Computed values

r²SCAN+rVV10 run on fluorinated α-Al2O3(0001), with 10.2 F per nm², top Al atom (originally bonded to 3 F and 3 O) carrying 1 Cl (the surface has 1 F fewer), in a rebuilt form of the surface, 1.37 nm² cell (remark: the surface has many rebuilt forms, and lower ones may exist) finished: outward relaxation of the Al atom = 0.01 Å